{"formula": "atomic Ir adsorbed on Si-terminated IrSi(011) (axes b < a < c)", "xc": "rev-vdW-DF2", "nearest-neighbour Ir_ads–Si_surf distance [angstrom]": 2.25, "nearest-neighbour distance from adsorbate Ir to surface Ir [angstrom]": 2.57}